Relaxed structures from a DFT study of HNMe2 adsorbed on bare monoclinic ZrO2(001)

They can include metastable forms and reference structures, such as a clean host or a free molecule. Learned potentials proposed many of the starting structures, and made any amorphous part.

A slab (C2H7NO64Zr32), relaxed in r2SCAN+rVV10 with the first 24 atoms held:
106
Lattice="10.2553 0 0 0 10.4642 0 0 0 31" pbc="T T F"
O 4.068 3.734 5
O 9.196 3.734 5
O 4.068 8.966 5
O 9.196 8.966 5
O 1.314 1.067 5.239
O 6.441 1.067 5.239
O 1.314 6.299 5.239
O 6.441 6.299 5.239
Zr 2.827 5.001 5.897
Zr 7.954 5.001 5.897
Zr 2.827 10.233 5.897
Zr 7.954 10.233 5.897
Zr 0.121 2.426 6.085
Zr 5.249 2.426 6.085
Zr 0.121 7.658 6.085
Zr 5.249 7.658 6.085
O 1.55 3.726 6.686
O 6.678 3.726 6.686
O 1.55 8.959 6.686
O 6.678 8.959 6.686
O 3.697 1.302 6.989
O 8.825 1.302 6.989
O 3.697 6.534 6.989
O 8.825 6.534 6.989
O 3.953 3.991 7.612
O 9.079 3.988 7.613
O 3.959 9.223 7.604
O 9.079 9.223 7.619
O 0.924 1.589 7.978
O 6.055 1.588 7.974
O 0.93 6.815 7.971
O 6.058 6.818 7.967
Zr 2.49 2.841 8.503
Zr 7.616 2.841 8.51
Zr 2.496 8.072 8.496
Zr 7.614 8.076 8.509
Zr 4.808 0.236 8.811
Zr 9.936 0.237 8.816
Zr 4.811 5.471 8.808
Zr 9.938 5.465 8.807
O 1.229 4.181 9.34
O 6.361 4.19 9.337
O 1.244 9.434 9.317
O 6.367 9.433 9.333
O 3.263 1.331 9.738
O 8.389 1.323 9.743
O 3.273 6.565 9.728
O 8.4 6.561 9.736
O 3.606 3.899 10.246
O 3.63 9.136 10.223
O 8.736 3.886 10.254
O 8.746 9.132 10.261
O 0.517 6.257 10.642
O 5.663 6.289 10.631
O 0.505 1.024 10.674
O 5.641 1.048 10.654
Zr 2.067 4.985 11.171
Zr 7.207 5.003 11.168
Zr 2.082 10.219 11.155
Zr 7.216 10.254 11.172
Zr 4.377 2.393 11.483
Zr 9.505 2.378 11.506
Zr 4.409 7.636 11.463
Zr 9.53 7.617 11.474
O 0.882 8.815 11.949
O 0.819 3.634 12.021
O 5.922 3.679 12.001
O 5.996 8.875 11.995
O 2.903 1.237 12.38
O 8.014 1.269 12.39
O 2.94 6.473 12.354
O 8.043 6.502 12.381
O 3.249 9.149 12.936
O 3.177 3.919 12.988
O 8.304 3.963 12.971
O 8.35 9.192 13.044
O 5.29 1.533 13.312
O 0.208 6.718 13.289
O 5.343 6.753 13.284
O 0.161 1.517 13.366
Zr 1.713 7.982 13.827
Zr 1.607 2.815 13.906
Zr 6.752 2.829 13.874
Zr 6.768 8.057 13.878
Zr 4.02 0.244 14.075
Zr 4.089 5.444 14.062
Zr 9.172 5.48 14.088
Zr 9.165 0.221 14.206
O 0.628 9.382 14.65
O 5.559 9.417 14.724
O 0.411 4.176 14.76
O 5.58 4.195 14.763
O 2.786 1.51 15.003
O 7.912 1.628 14.981
O 2.858 6.689 14.984
O 7.965 6.787 15.006
H 9.475 9.1 16.468
N 9.019 10.009 16.468
H 0.639 0.51 16.57
H 7.126 9.141 16.8
H 9.482 1.507 17.038
H 7.219 0.422 17.055
C 9.938 0.518 17.096
C 7.744 9.944 17.197
H 10.116 0.269 18.147
H 7.916 9.772 18.264

A slab (C2H7NO64Zr32), relaxed in r2SCAN+rVV10 with the first 24 atoms held:
106
Lattice="10.2553 0 0 0 10.4642 0 0 0 31" pbc="T T F"
O 4.068 3.734 5
O 9.196 3.734 5
O 4.068 8.966 5
O 9.196 8.966 5
O 1.314 1.067 5.239
O 6.441 1.067 5.239
O 1.314 6.299 5.239
O 6.441 6.299 5.239
Zr 2.827 5.001 5.897
Zr 7.954 5.001 5.897
Zr 2.827 10.233 5.897
Zr 7.954 10.233 5.897
Zr 0.121 2.426 6.085
Zr 5.249 2.426 6.085
Zr 0.121 7.658 6.085
Zr 5.249 7.658 6.085
O 1.55 3.726 6.686
O 6.678 3.726 6.686
O 1.55 8.959 6.686
O 6.678 8.959 6.686
O 3.697 1.302 6.989
O 8.825 1.302 6.989
O 3.697 6.534 6.989
O 8.825 6.534 6.989
O 3.952 3.988 7.613
O 9.08 3.991 7.612
O 3.951 9.223 7.619
O 9.086 9.223 7.604
O 0.927 1.588 7.974
O 6.052 1.589 7.978
O 0.93 6.819 7.967
O 6.058 6.816 7.97
Zr 2.488 2.841 8.509
Zr 7.617 2.841 8.504
Zr 2.486 8.076 8.509
Zr 7.623 8.072 8.497
Zr 4.809 0.237 8.816
Zr 9.936 0.236 8.811
Zr 4.811 5.466 8.807
Zr 9.939 5.471 8.808
O 1.234 4.191 9.337
O 6.357 4.181 9.34
O 1.24 9.433 9.334
O 6.372 9.434 9.317
O 3.261 1.324 9.743
O 8.391 1.332 9.738
O 3.273 6.562 9.736
O 8.401 6.566 9.729
O 8.734 3.9 10.246
O 8.758 9.136 10.223
O 3.609 3.887 10.253
O 3.619 9.133 10.262
O 0.536 6.29 10.631
O 5.645 6.259 10.642
O 0.514 1.049 10.654
O 5.633 1.025 10.673
Zr 2.08 5.005 11.168
Zr 7.196 4.986 11.171
Zr 7.21 10.22 11.155
Zr 2.089 10.255 11.172
Zr 4.378 2.38 11.505
Zr 9.505 2.394 11.483
Zr 4.403 7.619 11.474
Zr 9.538 7.637 11.464
O 6.01 8.817 11.95
O 5.948 3.635 12.021
O 0.795 3.681 12
O 0.869 8.877 11.996
O 8.031 1.238 12.38
O 2.887 1.271 12.389
O 2.916 6.504 12.381
O 8.069 6.474 12.354
O 8.377 9.15 12.937
O 8.306 3.921 12.987
O 3.177 3.966 12.97
O 3.223 9.194 13.046
O 0.163 1.535 13.312
O 5.337 6.719 13.289
O 0.215 6.755 13.285
O 5.29 1.518 13.365
Zr 6.841 7.983 13.827
Zr 1.624 2.832 13.873
Zr 6.736 2.816 13.905
Zr 1.641 8.059 13.879
Zr 9.149 0.245 14.076
Zr 9.217 5.445 14.062
Zr 4.044 5.482 14.088
Zr 4.04 0.224 14.206
O 0.433 9.42 14.727
O 5.755 9.384 14.651
O 0.452 4.197 14.763
O 5.539 4.177 14.76
O 7.915 1.511 15.003
O 2.785 1.632 14.979
O 7.986 6.69 14.984
O 2.838 6.788 15.006
H 4.362 9.125 16.482
N 3.906 10.034 16.475
H 5.784 0.534 16.561
H 2.01 9.176 16.814
H 4.374 1.538 17.019
H 2.112 0.457 17.064
C 4.828 0.549 17.089
C 2.633 9.977 17.208
H 5.008 0.314 18.142
H 2.808 9.807 18.275

A slab (C2H7NO64Zr32), relaxed in r2SCAN+rVV10 with the first 24 atoms held:
106
Lattice="10.2553 0 0 0 10.4642 0 0 0 31" pbc="T T F"
O 4.068 3.734 5
O 9.196 3.734 5
O 4.068 8.966 5
O 9.196 8.966 5
O 1.314 1.067 5.239
O 6.441 1.067 5.239
O 1.314 6.299 5.239
O 6.441 6.299 5.239
Zr 2.827 5.001 5.897
Zr 7.954 5.001 5.897
Zr 2.827 10.233 5.897
Zr 7.954 10.233 5.897
Zr 0.121 2.426 6.085
Zr 5.249 2.426 6.085
Zr 0.121 7.658 6.085
Zr 5.249 7.658 6.085
O 1.55 3.726 6.686
O 6.678 3.726 6.686
O 1.55 8.959 6.686
O 6.678 8.959 6.686
O 3.697 1.302 6.989
O 8.825 1.302 6.989
O 3.697 6.534 6.989
O 8.825 6.534 6.989
O 3.953 3.988 7.612
O 9.08 3.991 7.611
O 3.951 9.222 7.62
O 9.085 9.222 7.606
O 0.927 1.587 7.973
O 6.053 1.588 7.977
O 0.93 6.819 7.967
O 6.058 6.815 7.971
Zr 2.489 2.841 8.507
Zr 7.617 2.842 8.503
Zr 2.485 8.076 8.51
Zr 7.623 8.072 8.498
Zr 4.809 0.237 8.816
Zr 9.937 0.235 8.811
Zr 4.81 5.465 8.807
Zr 9.938 5.472 8.808
O 1.234 4.192 9.333
O 6.357 4.181 9.34
O 1.238 9.43 9.336
O 6.371 9.432 9.32
O 3.262 1.324 9.74
O 8.391 1.331 9.738
O 3.274 6.561 9.734
O 8.401 6.566 9.73
O 3.61 3.886 10.249
O 8.734 3.899 10.244
O 8.758 9.137 10.229
O 3.618 9.133 10.267
O 0.535 6.292 10.632
O 5.645 6.258 10.645
O 0.515 1.048 10.65
O 5.635 1.026 10.672
Zr 2.08 5.003 11.164
Zr 7.195 4.985 11.172
Zr 7.209 10.222 11.158
Zr 2.087 10.256 11.175
Zr 4.374 2.377 11.504
Zr 9.505 2.393 11.48
Zr 4.404 7.619 11.476
Zr 9.537 7.636 11.468
O 5.947 3.634 12.022
O 0.794 3.681 11.995
O 6.012 8.819 11.957
O 0.87 8.877 12.007
O 8.031 1.238 12.382
O 2.89 1.266 12.383
O 2.921 6.499 12.375
O 8.064 6.476 12.356
O 8.306 3.921 12.984
O 3.179 3.957 12.96
O 8.381 9.148 12.951
O 3.233 9.183 13.063
O 0.168 1.527 13.302
O 5.335 6.724 13.297
O 0.21 6.756 13.288
O 5.292 1.511 13.362
Zr 6.839 7.986 13.834
Zr 1.621 2.829 13.869
Zr 6.745 2.803 13.9
Zr 1.644 8.049 13.885
Zr 9.166 0.238 14.082
Zr 9.212 5.444 14.064
Zr 4.05 5.464 14.079
Zr 4.07 0.203 14.218
O 0.461 9.421 14.746
O 5.747 9.395 14.66
O 0.437 4.192 14.76
O 5.545 4.159 14.76
O 7.929 1.503 15.002
O 2.772 1.632 14.967
O 2.815 6.736 14.995
O 7.979 6.695 14.987
N 3.889 10.29 16.546
H 2.956 0.185 16.737
H 4.636 1.793 16.656
H 5.867 0.499 16.761
H 3.339 8.265 16.793
H 5.065 8.61 16.922
C 4.865 0.807 17.065
C 4.072 8.974 17.176
H 4.824 0.865 18.156
H 3.979 9.051 18.264
